First-principles data

DFT (r2SCAN) run on URuSi (Pnma), (112) surface finished: γ_surf = 1.69 J/m2
DFT (r2SCAN) run on yttrium zinc silicide (Y3Zn4Si4) (#71), (121) face finished: γ_surf = 0.86 J/m2